Calculated properties

HSE06 on r2SCAN+rVV10 geometries predicts that a (001) superlattice composed of the perovskites SrTiO3 and SrHfO3 (3/1 cation-layer stacking, stress-free) (remark: not checked against measurements) has a relative energy ΔE referenced to 0.75 perovskite SrTiO3 and 0.25 perovskite SrHfO3 of 46.5 meV per formula unit. r2SCAN molecular dynamics gives one impact of a neutral 25 eV F atom on adsorbate-free TiN(100) (perpendicular incidence, aimed at a spot 0.1 Å from the uppermost Ti, trajectory missing an Ti at 0.2 Å depth by 0.10 Å and an N at 2.2 Å depth by 0.10 Å, substrate temperature 0 K, depths below the highest host atom, negative above it) (remark: one trajectory, not a mean) a total kinetic energy of the slab atoms after 0.5 fs of 0.00 eV, a total kinetic energy of the slab atoms after 4.2 fs of 0.03 eV, a total kinetic energy of the slab atoms after 7.9 fs of 0.14 eV, a total kinetic energy of the slab atoms after 12.5 fs of 1.69 eV, a total kinetic energy of the slab atoms after 13.3 fs of 4.20 eV and a total kinetic energy of the slab atoms after 21.5 fs of 14.47 eV. HSE06 predicts that an added F atom (bonded to 1 Si at 1.61 Å; 0.5 Å into the amorphous Si2N2O from the interface) at a Si dangling bond (backed by three Si) with added F (charge 0; 0.3 Å into the Si from the interface) in a stack of Si2N2O/Si(001) stack (remark: one small model of the interface) has a ground-state IAO charge of F of -0.53 e. PBEsol ΔSCF on r2SCAN+rVV10 geometries gives an O atom (bonded to H and C, and to La of the surface; donating an H bond to O) of intact adsorbed hexafluoroacetylacetone (enol) on bare h-La2O3(0001) (0.83 nm⁻² coverage) (remark: its lab check passed, but had no case like this; the substrate's O line converged slowly; a little less sure, as it converged slowly) an O 1s relative binding energy (substrate line set to zero) of 3.89 eV. r2SCAN-D4//rev-vdW-DF2 gives solid Ti(C12H14NO)2(NMe2)2 (C12H14NO has SMILES CC([O-])=CC(C)=Nc1ccc(C)cc1) (molecular crystal, space group P21/c, Z = 4 in the primitive cell, hypothetical structure based on the Hf analogue) (remark: the same calculation in rev-vdW-DF2 missed its lab check on differences between like compounds) a sublimation energy at 0 K without ZPE of 143.5 kJ/mol, an enthalpy of sublimation at 298 K, estimated as the static sublimation energy minus 2RT of 138.5 kJ/mol and a D4 dispersion contribution to the static sublimation energy of 105.4 kJ/mol. r2SCAN-D4//ωB97X-D3(BJ) predicts that the gas-phase dissociative electron attachment e⁻ + AsCl2(NiPr2) → AsCl(NiPr2) + Cl⁻ (remark: not checked against measurements) has a minimum energy thermochemically required for the reaction at 0 K of -0.26 eV. PBEsol + defect scattering theory predicts that an interstitial O atom complexed with an Al vacancy defect (O(i)–Vac(Al)) in Al5W intermetallic (P6_322, hexagonal) (vacant Al 6g position) (remark: not checked against measurements; only the initial slope, as a whole at.% may add far less) has a direction-averaged residual resistivity per atomic percent in the dilute limit of 20.2 μΩ cm per at.%. HSE06 gives indium substituting for silicon near the interface of amorphous SiO2 on amorphous InGaZnO4 (interface 2, depth 5.8 Å into a-SiO2, 4 oxygen neighbors) (remark: one site in one model; a metastable level; this method missed its lab check; includes rebonding) an unrelaxed trap level (0 → -1, initial-state geometry) above the valence band top of amorphous InGaZnO4 of 2.98 eV, a structural relaxation energy after vertical charging, q = 0 to q = -1 of 2.04 eV and a total mass-weighted displacement, 0/-1 of 11.0 amu^½ Å. r2SCAN gives an O atom (bonded to 2 In and 2 Zn; 2.92 Å from the defect) (the higher in shift of 2 such) at an O vacancy (charge +2; the missing O was bonded to 2 In and 2 Zn; nearest metals Zn at 2.3 Å, Zn at 2.3 Å, In at 2.7 Å, In at 3.0 Å and Zn at 3.0 Å) in amorphous indium zinc oxide with an atomic In:Zn ratio of 1:2 (remark: not checked against measurements; a learned potential made the glass; without the cell's charged background, about 0.2 eV higher per unit of positive charge; with the core hole its sign may differ) an initial-state O 1s core-level binding energy shift relative to the O average in the defect-free film of 0.10 eV and a defect-induced initial-state shift in the O 1s binding energy of the same atom of 0.12 eV. r2SCAN gives interstitial H near the interface of HfO2/SiO2 on Si(110) (6.5 Å into the Si from interface 1, the upper (110) face of Si against SiO2, bonded to 2 Si at charge +1, bonded to 1 Si at charge -1) (remark: one site in one model; a metastable level in HSE06; the same calculation in HSE06 missed its lab check) a (+1/0) charge transition level above the Si VBM of 0.69 eV and a (0/-1) charge transition level above the Si VBM of 0.44 eV. r2SCAN+rVV10//rev-vdW-DF2 gives CH3CH2CH2CH2* → CH3CH2CH2CH* + H* on Al/Cu-terminated θ-CuAl2(101) (remark: not checked against measurements) an energy change of the surface reaction, each species adsorbed on its own of 0.48 eV. r2SCAN+rVV10 predicts that a short-circuited CoSi2(001)/Hf0.5Zr0.5O2(001)/CoSi2(001) capacitor with a ferroelectric Pca2_1 film and Si-terminated electrodes (8 cation planes thick, ordered alloy, fluorite-type CoSi2 strained to fit the film, abrupt single-domain model, polarization counted from cubic fluorite, with 1 O added for each outermost cation at its top interface, polarized toward the top interface, at the interface that the polarization points toward) (remark: not checked against measurements; the electrode is strained by up to 5.1%; an electrode reconstructed) has a height of the first electrode layer above the film's outermost cations of 2.71 Å, a vertical buckling in the electrode's terminating layer at the interface of 0.10 Å, a Bader charge per unit area of the electrode half nearer the interface of 9.72 e/nm², an average Bader charge of the film's outermost O atoms of -1.46 e and a maximum height of the film's O atoms above its outermost cation plane of 1.07 Å. harmonic transition-state theory on rev-vdW-DF2 predicts that the reaction Ru(CH2CHCHCH2)(PhEt)* → Ru(CH2CHCCH2)(PhEt)* + H* on Ru(10-15) precovered with 5.9 O per nm² (1.69 nm² cell, PhEt: ethylbenzene) (remark: this method missed its lab check on clean surfaces' barriers; the layer rearranges into a higher form than its reference, and a lower one may exist; the search may have missed a lower arrangement of the layer; may be too fast, as any rise to the separated fragments isn't counted) has a log10(kf/s⁻¹) at 200 °C of 6.0, a log10(kf/s⁻¹) at 300 °C of 7.3, a log10(kf/s⁻¹) at 400 °C of 8.1 and a base-10 logarithm of the reaction probability per incident gas molecule at 300 °C, if not blocked by the layer of 0.0. r2SCAN+rVV10 predicts that the band of the torsion of NH2 bonded to Hf (mixed with the bend of OH bonded to Hf and Si; one mode per cell) at the reacting site after the step O-HfBr3* + NH3 → O-HfBr2(NH2)* + HBr (earlier: HfBr4 binds at O-H and loses Br as HBr) on SiO2(101) (α-cristobalite, 4.9 single silanols/nm²) (cell area 1.6 nm²) (remark: not checked against measurements; the product may have lower forms; less sure, as it couples to atoms that were held) has an integrated IR absorption intensity per cell, polarised along the surface normal of 0.0 km/mol. B3LYP-D4/C-PCM predicts that the first intermediate in the aqueous cleavage of the Si-Ge bond of Si(GeH3)(OH)2-GeH3 (a cluster model of SiGe) by OH⁻ (1 further explicit water, etchant at 1 mol/L, associative path; at this point: adduct) has an interatomic distance r(Si-Ge) for the bond to the departing group of 2.414 Å. r2SCAN gives Sn-substituted HfO2 with the tetragonal P42/nmc structure and an Sn cation fraction of 6.25% (in-plane lattice fixed to the polar phase's (111) plane at -2% biaxial strain, most stable orientation of this phase, one Hf30Sn2O64 special quasirandom structure) (remark: the same calculation in r2SCAN+rVV10 missed its lab check; the tetragonal cell is distorted, and is tetragonal only on average) a ΔE vs. polar Pca21 film of 26.2 meV per formula unit. optB88-vdW//rev-vdW-DF2 gives the reaction HI* → H* + I* on Si-terminated NiSi2(111) precovered with 6.9 I per nm² (1.15 nm² cell) (remark: the same calculation in rev-vdW-DF2 missed its lab check on clean surfaces' barriers; the clean surface's value is doubtful) a change in transition-state energy from the clean surface, with both energies relative to the gas of 0.23 eV. r2SCAN on HSE06 geometries predicts that Zn on the Al site complexed with an O vacancy defect (Zn(Al)–Vac(O)) in alpha-Al2O3 (R-3c, rhombohedral) (charge 0, spin 1/2, about C1 symmetry, nucleus: Al with 5 O at 1.79 to 1.98 Å, 2.79 Å from the atom with the most spin) (remark: the isotropic part lacks core polarization) has a ²⁷Al isotropic hyperfine coupling constant of 21.9 MHz and an axial part b of the aluminum-27 hyperfine interaction (A∥ = A_iso + 2b) of 4.76 MHz. ωB97M-V/SMD//B3LYP-D4 predicts that Ge(OH)F2-OSiH3 + F⁻(aq) (Ge–O cleavage, SiGe oxide cluster model) (associative pathway, 3 additional explicit waters, etchant concentration 1 mol/L) (remark: this method missed its lab check) has a Gibbs free energy of the reactant complex relative to the separated reactants at 25 °C of 17.9 kJ/mol, an activation free energy from the separated reactants to the first transition state (Ge–O bond formation) at 25 °C of 18.3 kJ/mol, a relative Gibbs energy of intermediate 1 (adduct, 25 °C, separated reactants = 0) of -11.7 kJ/mol, a relative Gibbs energy of the adduct INT2 (25 °C, separated reactants as zero) of -28.9 kJ/mol, a Gibbs free energy change from the separate reactants to transition state 3 (forming the Ge–F bond and transferring H) at 25 °C of 2.6 kJ/mol and a ΔG(separated reactants → adduct IM3) at 25 °C of -3.4 kJ/mol. r2SCAN+rVV10 on rev-vdW-DF2 geometries predicts that an ordered monolayer of the phosphonic acid C6H7O3P (R-PO(OH)2 → RPO3H* + H*, R = phenyl, H* on a surface anion) on bare monoclinic ZrO2(001) (2.48 molecules per nm², 2 per cell) (remark: not checked against measurements; the surface may rebuild to a lower form; protons moved, so the layer isn't quite the equation's product; includes a rearrangement of the surface) has a SAM formation energy per molecule vs the unfunctionalized surface and gas-phase precursor (negative if exothermic) of -4.32 eV. r2SCAN predicts that migration of the C interstitial in TiAlN2 (titanium aluminum nitride) (I4_1/amd, tetragonal) (at the energy minimum C displaces one N atom and sits on its lattice site) (remark: not checked against measurements) has an Em (3D diffusion, without ZPE) of 2.53 eV and a ZPE-corrected migration barrier for 3D diffusion of 2.48 eV. r2SCAN gives GaN (F-43m) (in shear on (111) along [11-2], other stresses relaxed) a deformation energy (21% strain in shear) of 98.5 meV/atom, a deformation energy (24.5% strain in shear) of 128.9 meV/atom, a deformation energy (28% strain in shear) of 162.0 meV/atom, a deformation energy (31.5% strain in shear) of 197.9 meV/atom, a deformation energy (35% strain in shear) of 236.1 meV/atom and a deformation energy (38.5% strain in shear) of 276.5 meV/atom. HISS predicts that an N dangling bond backed by two Si in which S replaces the N, close to the interface of Si3N4 and the polar faces of GaN (2.5 Å into amorphous Si3N4 from interface 2 (N face, (000-1), of GaN)) (remark: one site in one model; a metastable level in HSE06; the same calculation in HSE06 missed its lab check) has a thermodynamic charge transition level ε(+2/+1) referenced to the GaN valence band maximum of 1.78 eV and a thermodynamic charge transition level ε(+1/0) referenced to the GaN valence band maximum of 1.78 eV. r2SCAN gives CdS:Al (wurtzite, P6₃mc) with Al replacing 2.78% of the Cd atoms (5.5×10²⁰ cm⁻³) (periodically repeated neutral impurity, at the pure host's r2SCAN+rVV10 lattice constants, SOC not included) (remark: the same calculation in HSE06 missed its lab check) an EF relative to the VB edge of 2.574 eV, an upward shift of the absorption onset energy of 1.059 eV, a conduction-electron optical mass m_opt of 0.378 m_e and an unscreened plasma frequency of 1.42 eV.